Computed values

MACE-MPA-0 (machine-learned potential) gives Au5Pb (R32, #155) an E_form of 0.03 eV atom⁻¹.
DFT-r2SCAN predicts that Cs2AsBr5 (I4mm, #107) has an electron effective mass of 0.79 m0.
DFT-r2SCAN predicts that Na2MgHgF6 (R3, #146) (-1% uniaxial strain along [1-100]) has a lowest zone-centre optic mode frequency (negative when imaginary) of 104.7 cm⁻¹, a mean electronic dielectric constant ε_∞ of 2.213 and a n_avg (long-wavelength limit, mean over directions) of 1.488.
EV93 gives YInO3 (Cm) (remark: doubtful) a hole effective mass (harmonic mean over directions) of 3.981 m0.
DFT-PBEsol gives Ag2ZnGeS3Te (Cm, #8) a shear modulus (VRH average) of 18.84 GPa, a Hill-averaged Young's modulus of 51.31 GPa, a Voigt-Reuss-Hill Poisson ratio ν_VRH of 0.362, an isotropic aggregate V_P of 4.057 km/s, a polycrystalline shear wave velocity of 1.887 km/s and a Debye temperature Θ_D from the average sound velocity of 223.6 K.
WC gives GeSi3 (P3m1, #156) (+2.4% biaxial strain in the (0001) plane, other dimensions held) an E_strain of 15.88 meV per atom and an avg. in-plane stress (+ = tension) of 4.881 GPa.
DFT-HSE06 gives TaWRu4Pt2 (I4/mmm, #139) a volume of 14.4 Å3/atom.
DFT-r2SCAN predicts that Ba2Mg2Te3Se (Pm, #6) has a static dielectric constant of 17.2.
DFT-HSE06 gives WV2C2 (R-3m, #166) a calculated energy gap of 0.00 eV.
r2SCAN+D3(BJ) predicts that RbCdBiF6 (P312, #149) has a calculated energy gap of 5.05 eV.
DFT-PBEsol gives BaPt2Au4 (I4/mmm, #139) an elastic stiffness constant C33 of 235.9 GPa, an elastic stiffness constant C44 of 34.39 GPa, a Voigt-Reuss-Hill Poisson ratio ν_VRH of 0.372, an isotropic aggregate V_P of 3.438 km/s, a polycrystalline shear wave velocity of 1.550 km/s and a Debye temperature Θ_D from the average sound velocity of 194.3 K.
N12 predicts that Tl2LiYI6 (Fm-3m, #225) (remark: without LO-TO splitting) has a top zone-centre optical mode of 220 cm⁻¹.
DFT-HSE06 predicts that CaMgInZn3 (I4/mmm, #139) has a volume of 21.0 Å3/atom.
RPA@r2SCAN predicts that CaO2 (calcium peroxide) (C2/c, #15) has an E_form of -2.21 eV atom⁻¹. Experimentally, CaO2 (C11, I4/mmm) has a formation enthalpy of -652.7 kJ/mol (298.15 K).
DFT-PBEsol gives ZrWGeSi3 (P4mm, #99) an electrical resistivity at 300 K of 22.4 uOhm cm.
PET-OMat-S (machine-learned potential) predicts that TiAl3-type Pd3In (+2.25% uniaxial strain along [110]) has a volume of 16.5 Å3/atom.